Simulation summary

We ran HSE06-D3(BJ)//r²SCAN+rVV10 on the reaction OH* + aniline → NHPh* + H2O on wz-CoO(0001) with 5.7 bridging OH nm⁻², as a model of the native oxide on cobalt (1.40 nm² periodic slab model) (remark: not checked against measurements) and found that its energy change of reaction from isolated reactants to adsorbed products is -0.84 eV, its reaction energy to the fully separated products, referenced to the separated reactants is 0.11 eV and its energy of desorption of the volatile product is 0.95 eV.
We ran ωB97M-V/SMD//B3LYP-D4 with no outer waters on [Zn(NH3)(H2O)5]²⁺(aq) (octahedral, S = 0) and found that its Zn–NH3 Wiberg bond index is 0.19, its lowest Zn–H2O bond order (Wiberg) is 0.10 and its max. WBI(Zn–OH2) is 0.11.
When N on O's site in amorphous InGaZnO4 (at an O site originally bonded to Ga at 1.93 Å, Zn at 1.95 Å, Ga at 1.97 Å) is calculated with HSE06 (remark: a learned potential made the glass; not checked against measurements, and a related check on crystals missed; the RPA puts such levels lower in energy; one site in one model; includes a lasting rearrangement of the glass), the (+1/-1) defect level below the bottom of the conduction band is 0.64 eV.
We ran r²SCAN+rVV10 on the reaction GaCl3(g) → GaCl2* + Cl* (dissociative adsorption) at two bonded surface atoms (bare Si and bare Si) on H/Si(110) surface, H-covered everywhere but the reaction site (1.25 nm² simulation cell) (remark: not checked against measurements) and found that its reaction energy from separated reactants to product is -2.85 eV.